ScPS₄ (#12) was studied in r2SCAN+rVV10, where its shear elastic modulus equals 12 GPa and its Young modulus equals 31 GPa.